First-principles data

isolated slab with 6 metal-atom layers built from bulk P21/c ZrO2 in the (001) orientation, 2×1 cell, bare, doped with 1 N for O and 1 F for O per 54 Å² cell, dopants in the second cation layer by r2SCAN+rVV10 (remark: not checked against measurements; the k-mesh can miss a band edge) -> IE (dopant-side face) 7.82 eV, ionization potential on the side away from the dopants 7.83 eV, electron affinity (EA) at the face closest to the dopants 3.87 eV, E_vac − E_CBM at the far surface 3.88 eV, calculated Eg (counting any surface states) 3.95 eV
a free-standing (110) film of 4 cation layers cut from α-PbO2-type (Pbcn) GeO2, indexed on a 4.3 × 5.3 × 4.8 Å cell, with 2 HF taken up on each face per 33 Å² cell by one-shot HSE06 on r2SCAN+rVV10 orbitals and geometries (remark: not checked against measurements; sensitive to the arrangement of H; the k-mesh can miss a band edge) -> E_vac − E_VBM averaged over both surfaces 9.61 eV, mean of the top- and bottom-surface EAs 5.07 eV, calculated Eg (counting any surface states) 4.54 eV